Within r²SCAN+rVV10, the reaction [C4H12NSi]* + CoCp(CO)2 → [C4H12NSi]Co(C5H5)(CO)* + CO (CoCp(CO)2 = dicarbonyl(cyclopentadienyl)cobalt) at a full inhibitor layer of bis(dimethylamino)dimethylsilane (bound by SiMe2(NMe2)2 + H* → SiC4H12N* + C2H7N; 0.7 per nm²) on methylated amorphous SiO2 (a model of SiOCH), with 2.8 Si-CH3 and 1.4 OH per nm² (1.45 nm² cell) (remark: one patch of a glass that a learned potential made; the slab may have a lower form) is found to have a reacting Co···N separation at the transition state of 2.13 Å and a reacting Co···C separation at the transition state of 2.30 Å.